Computed values

Compound, Space group, Case, Functional, Surface energy per unit area [J/m2]
Rh4Pd6CdSi5, Pm, (210) surface, PBEsol, 1.7